| compound | symmetry | theory | remark | result |
|---|---|---|---|---|
| tetragonal Cr4Ta11 | P42/mnm | r2SCAN | - | density 14.45 g/cm³; energy above competing phases 70 meV/atom; cohesive energy 6.70 eV/atom; states at Fermi level 0.63 per eV per atom |
| orthorhombic Nd3SbO7 | Cmcm | DD-r2SCANH | 4f levels left out | excess of the least direct gap over the band gap by DD-r2SCANH 0.29 eV |